DFT results

1. BaSiN2 (space group Cmce, #64), self-trapped hole: r2SCAN meta-GGA (remark: no self-trapped carrier was found) trapping energy 0.00 eV
2. BaSi7N10 (space group Pc, #7), self-trapped hole: r2SCAN meta-GGA trapping energy 0.48 eV, level above valence band 1.36 eV, distortion energy 0.88 eV
3. Sn2O(SO4) (space group P-421c, #114), self-trapped hole: r2SCAN meta-GGA trapping energy 1.01 eV, level above valence band 2.31 eV, distortion energy 1.30 eV, hopping barrier 0.49 eV
4. Sr2GaAlSe5 (space group Cmc21, #36), self-trapped hole: r²SCAN+rVV10 trapping energy 0.14 eV, level above valence band 0.88 eV, distortion energy 0.74 eV